{"compound": "Ga-Zn-O in the amorphous phase (Ga:Zn at. ratio 1:1)", "system": "Zn atom (bonded to 5 O; to 4 O without the defect; 3.26 Å from the defect) at an O vacancy holding two H (charge +2; as one H on metal and a hydroxyl; the missing O was bonded to 2 Ga and 1 Zn; nearest metals Ga at 1.5 Å, Zn at 2.4 Å, Ga at 2.5 Å, Zn at 3.1 Å and Zn at 3.3 Å)", "method": "HSE06 on r2SCAN geometries", "remark": "such values missed their lab check; a learned potential made the glass", "quadrupole coupling C_Q of ⁶⁷Zn [MHz]": -11.0}
{"compound": "In-Zn-O in the amorphous phase (In:Zn at. ratio 1:5)", "system": "Zn atom (bonded to 5 O; 2.51 Å from the defect) at interstitial H (charge +1; as a hydroxyl; nearest metals Zn at 2.2 Å, Zn at 2.3 Å, Zn at 2.5 Å, Zn at 2.8 Å and Zn at 2.9 Å)", "method": "HSE06 on r2SCAN geometries", "remark": "such values missed their lab check; a learned potential made the glass", "quadrupole coupling C_Q of ⁶⁷Zn [MHz]": -19.2}
{"compound": "Ga-Zn-O in the amorphous phase (Ga:Zn at. ratio 1:2)", "system": "Zn atom (bonded to 4 O; 3.28 Å from the defect) at interstitial H (charge -1; as H on metal; nearest metals Zn at 1.7 Å, Zn at 1.8 Å, Zn at 2.7 Å, Zn at 3.0 Å and Zn at 3.3 Å)", "method": "HSE06 on r2SCAN geometries", "remark": "such values missed their lab check; a learned potential made the glass; usually not the lowest form at this charge; includes a lasting rearrangement of the glass", "quadrupole coupling C_Q of ⁶⁷Zn [MHz]": 13.4}
{"compound": "amorphous Ga-Zn oxide (Ga:Zn = 1:5)", "system": "Zn atom (bonded to 4 O; 2.50 Å from the defect) at an O vacancy holding two H (charge +2; as one H on metal and a hydroxyl; the missing O was bonded to 4 Zn; nearest metals Zn at 1.9 Å, Zn at 1.9 Å, Zn at 2.3 Å, Zn at 2.9 Å and Zn at 3.1 Å)", "method": "DFT-r2SCAN", "remark": "such values missed their lab check; a learned potential made the glass; the sign means little, as η is near 1", "quadrupole coupling C_Q of ⁶⁷Zn [MHz]": 22.3, "field-gradient asymmetry η": 0.99}
{"compound": "amorphous In-Zn oxide (In:Zn = 1:2)", "system": "Zn atom (bonded to 4 O at 1.93 to 2.01 Å), defect-free, quenched sample 4", "method": "DFT-r2SCAN", "remark": "such values missed their lab check; a learned potential made the glass", "quadrupole coupling C_Q of ⁶⁷Zn [MHz]": -18.0, "field-gradient asymmetry η": 0.72}
{"compound": "amorphous indium gallium zinc oxide with an atomic ratio of In:Ga:Zn = 1:3:6", "system": "Zn atom (bonded to 4 O; to 5 O without the defect; 3.51 Å from the defect) at an O vacancy with one H 4.2 Å away (charge -1; as H on metal; the missing O was bonded to 1 Ga and 3 Zn; the metals nearest to the vacant site are Zn at 1.4 Å, Zn at 1.4 Å, Zn at 1.6 Å, Zn at 3.4 Å and Zn at 3.4 Å)", "method": "HSE06 on r2SCAN geometries", "remark": "such values missed their lab check; a learned potential made the glass; metals trap two of the electrons, and in HSE06 such forms are almost never as stable as charge +1", "quadrupole coupling C_Q of ⁶⁷Zn [MHz]": -27.4}